First-principles data

At the a constant relaxation time in r²SCAN with spin-orbit coupling level, zinc-blende HgSe (No. 216) (temperature: 300, doping: 20) shows a Seebeck coefficient at 300 K and an electron concentration of 10²⁰ cm⁻³ in the constant relaxation time approximation of -24 μV/K and a Seebeck coefficient at 300 K and a hole concentration of 10²⁰ cm⁻³ in the constant relaxation time approximation of 117 μV/K.

At the r²SCAN level, K2O (P42/mnm) shows a crystal density of 2.03 g cm⁻³, an energy above the convex hull of competing phases of 73 meV per atom and a cohesive energy of the solid of 2.61 eV/atom. Experimentally, K2O (Fm-3m) has a density of 2.33 g/cm³ (298 K) and a cohesive energy of 791 kJ/mol (atomization energy of the solid, per formula unit).

At the r²SCAN level, benitoite-type BaGe₃O₉Ti shows an ε(0) of 13.

At the G0W0 with spin-orbit coupling level, KO₁₂Sb₃Zn₄ (No. 146) shows a calculated bandgap of 4.3 eV.